With rev-vdW-DF2//r2SCAN+rVV10, we obtain for the reaction F* + SiF3* → SiF4 (ligand's removal by a reducing agent's fragment; following SiF4 → SiF3* + F*; the grafted Si is bonded to one Pt of the surface) on clean Pt(111) (surface supercell of 1.07 nm²) (remark: not checked against measurements; includes a rearrangement after desorption; its electronic state is in doubt) an energy of desorption of the gaseous product of -0.87 eV.

Calculations on the reaction O-Ta(NMe2)4* + H2O → O-Ta(NMe2)3(OH)* + HNMe2 (co-reactant's ligand exchange; following O-H* + Ta(NMe2)5 → O-Ta(NMe2)4* + HNMe2; the grafted Ta is bonded to one O and one OH of the surface) on hydroxylated HfO2 (monoclinic) (-111), 2.3 terminal + 2.3 bridging OH/nm^2 (surface supercell of 1.31 nm²) with ωB97M-V//r2SCAN+rVV10 (remark: not checked against measurements; includes a rearrangement after desorption) yield an energy of desorption of the gaseous product of -0.70 eV.

Calculations on the etch step (*O)SiF3 + CF3(g) → *OCF3 + SiF3(g) (CF3• breaking the last Si-O back bond, from the O side; once the site has reacted with 1 HF) on amorphous SiO2 film surface carrying 4.1 fluorine atoms per nm² (four-coordinate silicon site, initial bond distances 1.56, 1.56 and 1.57 Å to fluorine and 1.60 Å to oxygen, 1.45 nm² cell) with r2SCAN+rVV10 (remark: not checked against measurements; includes a rearrangement after desorption; one patch of a glass that a learned potential made; one site of one small amorphous model; the surface is metastable, as it has a lower form) yield a ΔE_des of the gaseous product of -0.16 eV.

With rev-vdW-DF2//r2SCAN+rVV10, we obtain for the reaction O-H* + SnMe(NMe2)3 → O-SnMe(NMe2)2* + HNMe2 (first ligand exchange) on (0001) surface of α-Al2O3, hydroxylated with 15.3 bridging OH per nm² (simulation cell of area 1.37 nm²) (remark: not checked against measurements; includes a rearrangement after desorption; other bonds change too) a volatile by-product desorption energy of -0.88 eV.

Calculations on the etch step *AsH2 + *AsH → *As + AsH3(g) (AsH3 forming from AsH2 and a neighbouring AsH; once the site has reacted with 3 HF) on clean (110) facet of GaAs (in-plane cell area of 1.35 nm²) with RPBE//r2SCAN+rVV10 (remark: not checked against measurements; a better way to the gas may need less; the product's form varies between like surfaces; the reference surface relaxed to a lower form) yield a desorption energy E_des of the volatile product of 0.33 eV.

Calculations on the etch step *TaF + *F → TaF2(g) (the Ta is an adatom, and takes F from the terrace) on Ta(110) + 0.8 F nm⁻² (terrace) (cell area 1.23 nm²) with RPBE//r2SCAN+rVV10 (remark: not checked against measurements; the open-shell product is less sure) yield a ΔE_des of the gaseous product of 4.14 eV.

Calculations on the etch step (*N)2(*NH)Si(NH2) + HF(g) + NH3(g) → (*N)(*NH)SiF(NH2) + *NH + NH3(g) (HF breaking the Si-N back bond (to *N), with NH3 as the proton's relay) on amorphous Si3N4 with 4.3 NH2 and 4.3 NH per nm² (at the Si that starts bonded to N at 1.71, N at 1.71, N at 1.81 and N at 1.85 Å, whose 1.81 Å bond breaks, 1.16 nm² cell) with r2SCAN+rVV10 (remark: not checked against measurements; a better way to the gas may need less; its edge-sharing tetrahedra may be unusually reactive; one patch of a glass that a learned potential made; one site of one small amorphous model; the surface is metastable, as it has a lower form) yield a desorption energy E_des of the volatile product of 0.57 eV.

With r2SCAN+rVV10, we obtain for the reaction O-InMe2* → O-In(CH2)* + CH4 (hydrogen transfer between ligands; following O-H* + InMe3 → O-InMe2* + CH4; the grafted In is bonded to one O and one OH of the surface) on hydroxylated bixbyite In2O3(111) with 3.4 bridging OH/nm² (surface supercell of 1.78 nm²) (remark: not checked against measurements; charge probably enters the slab's conduction band, so it's sensitive to the k-mesh and method) an energy of desorption of the gaseous product of 0.17 eV.